Computed values

compound; symmetry; system; theory; remark; result; experimental value
Zr5CN4(100) surface; C2/m, no. 12; t_film = 14.0 Å; WC; -; computed bandgap energy 0.0 eV; -
α-cristobalite SiO2; P41212; neutral He interstitial, 24-atom cell; GGA-PBEsol; -; "computed max. energy gap near EF 5.723 eV; computed E_gap (HOMO-LUMO) 5.723 eV"; undoped SiO2 (amorphous, fused silica): band gap 9.0 eV (298 K)
Hf2ZrC3; Immm; (010) surface, 6.9 Å film; PET-MAD-S 1.6 (machine-learned potential); -; γ_surf 1.9 J m⁻²; -
HfSTe; P3m1, no. 156; 2D form, thickness of 3 layers; DFT-LDA; -; work function 4.9 eV; -
Na3LiAgCl3Br2(100) surface; Imm2, no. 44; t_film = 7.9 Å; GGA-PBEsol; -; "average nearest-neighbour interatomic distance 2.595 angstrom; height difference between the highest and lowest nuclei in the film 6.301 angstrom; closest atom–atom distance 2.334 angstrom"; -
marcasite FeTe2; Pnnm; -; PET-OMat-S (machine-learned potential); -; ΔHf -0.2 eV atom⁻¹; formation enthalpy -17.3 kcal/mol (ε, 298 K)
HfWN2; P-6m2; -; MACE-MPA-0 (machine-learned potential); without LO-TO splitting; highest-frequency Γ mode without LO–TO splitting 431 1/cm; -
Zn2InGa3O8; R-3m; neutral O vacancy (next to 3 Ga and 1 Zn), 28-atom cell; HSE06@PBE; -; "computed max. energy gap near EF 1.155 eV; computed E_gap (HOMO-LUMO) 0.909 eV"; -
HfZrNb2O8; I-42m, no. 121; -; GGA-PBE; doubtful: it includes the strain energy of another functional's geometry; ΔHf -2.9 eV atom⁻¹; -
hcp cesium(0001) surface; -; t_film = 4.4 Å; GGA-PBEsol; doubtful: it includes the strain energy of another functional's geometry; γ_surf 0.1 J m⁻²; -
Na5Cl3I2; C2/m; (100) surface, 18.4 Å film; GGA-PBE; -; computed bandgap energy 3.6 eV; -
FeCo2Ni; I-4m2; (100) surface, 7.0 Å film; WC; -; work function 4.4 eV; -
PtNiGe(100) surface; Pmmn, no. 59; t_film = 7.0 Å; RPBE; -; work function 4.6 eV; -
GaSb; -; (100) film, about 11 Å thick; rev-vdW-DF2; -; "unit cell dimension a 3.085 angstrom; length of lattice vector b 5.440 angstrom; average nearest-neighbour interatomic distance 2.864 angstrom; height difference Δz between the highest and lowest atoms 9.368 angstrom"; -
Mg2Cr2P2BrCl; Cmm2, no. 35; -; RPBE; -; net spin moment 1.0 μB/atom; -
MnFe2Co; Imma, no. 74; -; GGA-PBEsol; -; cell volume per atom 11 Å³ per atom; -
Ni2GeSi(100) surface; P2_1, no. 4; t_film = 9.2 Å; GGA-PBEsol; -; "average nearest-neighbour interatomic distance 2.332 angstrom; height difference between the highest and lowest nuclei in the film 8.054 angstrom; closest atom–atom distance 2.246 angstrom"; -
SiGe; P2/m, no. 10; Bi_Ge (next to 1 Ge and 3 Si), 1 out of 12; RPBE; doubtful: it includes the strain energy of another functional's geometry; substitution energy 1.5 eV; -
Be4CuAl; Cm, no. 8; neutral Cu_Be (12-fold site), biaxially strained by -4.5% in the (110) plane, supercell of 36 atoms, pure-element chemical potentials; GGA-PBE; -; formation energy -0.1 eV; -
NbWS2Se2; P-6m2, no. 187; -; GGA-PBE; doubtful; density of states within about 0.4 eV of the Fermi energy 0.416 states/eV per atom; -
HfSSe; P3m1, no. 156; 2D form, thickness of 3 layers; HSE; doubtful; ionisation energy 6.2 eV; -
Ir2GeSi(100) surface; P2_1, no. 4; t_film = 14.5 Å; GGA-PBE; -; "average nearest-neighbour interatomic distance 2.493 angstrom; height difference between the highest and lowest nuclei in the film 13.04 angstrom; closest atom–atom distance 2.384 angstrom"; -
BaTiSi3O9; P-6c2; neutral Li interstitial, 28-atom cell, from the pure elements; r²SCAN; -; formation energy -0.3 eV; -
Mg2HgZnSe4; Cm; -; HSE06@PBE; -; computed bandgap energy 1.9 eV; -